RbPbIF2 [Cmcm]; r²SCAN shifted to the HSE06 gap; n(0): 1.89; electronic part of the relative permittivity (εel): 3.56; refractive index at 589 nm: 1.94; Δn(λ → ∞): 0.043; birefringence value (Δn) at λ = 589 nm: 0.049; Abbe value: 21
MgV2Se4 [C2/m]; r²SCAN shifted to the HSE06 gap; refractive index at 589 nm for light polarized at 38° to a: 2.75; index of refraction along b at a wavelength of 589 nm: 3.57; RI at 589 nm (14° from the c axis): 4.13
CaAg2Ge2 [P4/nmm]; r²SCAN; ρλ product along the least favorable axis: 20.2 ×10⁻¹⁶ Ω m²
BaCuSi2O6 [I4/mmm]; r²SCAN; DOS effective mass md* of the conduction band: 17 m_e; conduction-band effective DOS at room temperature: 1.8e+21 per cm³; CB1–CB2 separation within the CBM spin channel: 1.94 eV; effective mass (holes): 19 m_e; mh* (DOS): 21 m_e; NV (300 K): 2.4e+21 per cm³
Rb2CdU3S8 [R3m]; r²SCAN+rVV10; absolute local spin moment on U including SOC: 1.78 μB; total spin magnetic moment with spin-orbit coupling: 5.67 μB per formula unit
MnPt9Ga2 [P4/mmm]; r²SCAN; heat of formation: -0.5 eV atom⁻¹
La5Pb3Sb [P63/mcm]; r²SCAN; density of states at the Fermi level: 0.29 per eV per atom
Sr3NiIrO6 [R-3c]; r²SCAN+U; dE_g/dP: -9.2 meV/GPa; computed bandgap volume deformation potential αV: 1.11 eV; computed direct-gap volume deformation potential aV: 0.93 eV; fractional change in magnetic moment per fractional change in volume: 0.21; K: 120 GPa
LaYRh6B4 [Pmmm]; r²SCAN; La 5d PDOS per atom integrated over occupied states: 2.1; occupied La 5d band centre relative to EF: -3.21 eV; La 4f PDOS per atom integrated over occupied states: 0.3; occupied La 4f band centre relative to EF: -2.30 eV; Y 4d PDOS per atom integrated over occupied states: 1.9; occupied Y 4d band centre relative to EF: -2.95 eV
CsKGa2Br8 [R-3]; r²SCAN with spin–orbit coupling; energy separation of the spin-split valence bands: 0.00 meV; valence-band spin-splitting coefficient α: 0.00 eV Å; spin splitting ΔCB: 0.00 meV; SOC-induced spin-splitting parameter α (conduction band): 0.00 eV Å
V6GaSn [Pm-3]; r²SCAN; density of states at the Fermi energy including spin-orbit interaction: 0.83 per eV per atom
BiInS2 [P2]; r²SCAN+rVV10; ħω_p (intraband, unscreened): 3.36 eV; minimum unscreened plasma energy over polarizations: 0.66 eV; position of the lowest plasmon resonance: 16.54 eV; solar absorptance of an opaque sample: 53 %; daylight transmission at 10 nm thickness: 53 %; width of the photon-energy range with hyperbolic dispersion: 0.71 eV